At the optB88-vdW//rev-vdW-DF2 level, the bond-breaking step that turns adsorbed AlF<sub>2</sub> into adsorbed AlF plus fluorine adatom on Al/Ru-terminated RuAl(110) (remark: this method puts whole depositions too far uphill) shows a reaction energy (each species adsorbed separately) of 0.44 eV.
According to LAK on r2SCAN geometries, an O atom (of a hydroxyl; neighbours In at 2.20 Å (which has 6 O), In at 2.26 Å (3 O), In at 2.44 Å (6 O); H at 0.973 Å; 0.97 Å from the defect) at interstitial H (charge -1; as a hydroxyl; nearest metals In at 2.6 Å, In at 2.7 Å, In at 2.8 Å, In at 3.5 Å and In at 3.6 Å) in amorphous In2O3 (remark: such values missed their lab check; a learned potential made the glass; the structure isn't a minimum in HSE06; it may ionize in a larger cell; metals trap two of the electrons, and in HSE06 such forms are almost never as stable as charge +1; includes a lasting rearrangement of the glass) has a quadrupole coupling C_Q of ¹⁷O of -6.26 MHz and a field-gradient asymmetry η of 0.34.
At the ωB97X-D3(BJ) level, gaseous Ti(OMe)4(NHMe2)⁺ (doublet, in loosely held pieces, cation of: (dimethylamine)tetramethoxotitanium) (remark: DFT may falsely share the charge between the ion's pieces) shows a shortest Ti-O distance of 1.757 Å and a Ti-N distance of 3.549 Å.
At the RPBE//r2SCAN+rVV10 level, the etch step F2(g) → F (on a further Si and a further Ge) + F (on a further Si), with the surface's Si-Ge parted (the first reaction of F2 near the Si-Ge dimer bond of (*GeF)(*Si)2SiF) on (2×1) Si<sub>0.5</sub>Ge<sub>0.5</sub>(100) with one fluorine atom chemisorbed on each atom of the surface dimers (near the site: one Ge that starts bonded to F at 1.75, Si at 2.40, Si at 2.47 and Ge at 2.44 Å, 1.22 nm² cell) (remark: r2SCAN+rVV10 missed its lab check on barriers; another bond may react more easily; one random arrangement of the alloy) shows an activation barrier (from the adsorbed state) of 0.08 eV, a transition-state energy (relative to the separated reactants) of 0.35 eV, a reverse barrier of 5.05 eV and an overall barrier (largest rise from any state to a later one) of 0.35 eV.
According to rev-vdW-DF2//r2SCAN+rVV10, the etch step (*N)2(*NH)SiF + HCl(g) → (*N)2SiClF···*NH2 (HCl adding across the Si-N back bond (to *NH)) on β-Si<sub>3</sub>N<sub>4</sub> (0001) slab with 6.0 surface NH<sub>2</sub> and 6.0 surface NH per square nanometer (lateral cell area of 1.50 nm²) (remark: not checked against measurements; a proton is already shared or passed in the adsorbed state) has an adsorption energy before reaction (negative if bound) of -1.00 eV.
At the rev-vdW-DF2 level, Ag in place of one Mo atom in the top plane of the Mo(100) surface shows a height of Ag above the clean surface's top atoms of 0.31 Å, a displacement of Ag from the lattice site of 0.38 Å, a distance from Ag to the nearest Mo of 2.85 Å, a Bader charge of Ag of -0.42 e and a largest displacement of a host atom of 0.24 Å.
At the rev-vdW-DF2 level, a single Zr adatom on uncoated GaN(10-10) (remark: the same calculation in r2SCAN+rVV10 missed its lab check on metal adatoms; the adatom is metastable, as it's lower once it enters or rearranges the surface) shows an adsorption energy from the free atom (negative if bound) of -6.035 eV.
According to HSE06 on r2SCAN geometries, an O atom (bonded to 1 In, 1 Ga and 1 Zn; 2.85 Å from the defect) at an O vacancy (charge 0; the missing O was bonded to 1 In, 1 Ga and 1 Zn; nearest metals Ga at 1.6 Å, Zn at 1.6 Å, In at 1.9 Å, Ga at 3.5 Å and Ga at 3.6 Å) in InGaZnO<sub>4</sub> (amorphous, quench rate = 3 K/ps) (remark: such values missed their lab check; a learned potential made the glass) has a quadrupole coupling C_Q of ¹⁷O of 5.50 MHz.